Calculated properties

Q: What does r²SCAN on r²SCAN+rVV10 geometries give for a surface Ti atom (bonded to 9 Ti, and to 3 C, O and Mo of the adsorbate; 0.1 Å above the adsorbate-free surface's top heavy atom) beside reacted Mo(CO)6 (split into C4MoO4 (on Ti), C (on Ti), O (on Ti) and CO (on Ti)) on clean Ti(0001) (adsorbed at a surface density of 0.84 × 10¹⁴ per cm²) (remark: other products may be lower)?
A: The Bader charge of Ti (ground state) is 1.29 e and the Bader charge of Ti (with the core hole, counting its charge) is 0.85 e.

Task: estimate the r²SCAN ΔSCF on HSE06 geometries result for an O atom (bonded to 1 Si at 1.69 Å and 2 Al at 1.85 to 1.94 Å; 4.7 Å from the defect's centre; 0.8 Å into the amorphous Al2O3 from the interface) at an O vacancy (charge +1; spin moment 1 μB; 2.6 Å into the amorphous Al2O3 from the interface) in a stack of all-amorphous Al2O3-on-SiO2 stack (remark: atoms' shifts narrowly missed their lab check; one small model of the interface; the mean of any spin-split line).
Answer: core-level O 1s binding-energy shift (relative to the mean line inside the amorphous Al2O3 without the defect) 1.82 eV